Computed values

* the gas-phase dissociation CrO2(OiPr)2 → CrO(OiPr)2 + O: r2SCAN-D4//ωB97X-D3(BJ) (remark: not checked against measurements; the double hybrid and the other functionals disagree) bond dissociation energy at 0 K 5.33 eV